First-principles data

Compound & Case & Functional & Remark & Bonded C–H distance [Å] & d_min(C_ads–Mo_surf) [Å] & d_max(C–Mo_surf) [Å] & Perpendicular height above the outermost heavy atom of the adsorbate-free substrate [Å] \\
\hline
Mo(110)-(2×1)-O (θ = 1/2, 3-fold hollow sites) & C atom (in CH3; bonded to 3 H, and to 3 Mo of the surface) of reacted AlMe2Cl (split into CH3AlCl (on Mo and O) and CH3 (on Mo)), areal coverage of 0.89 per square nanometer & r2SCAN+rVV10 & other products may be lower & 1.10 & 2.27 & 2.66 & 0.7 \\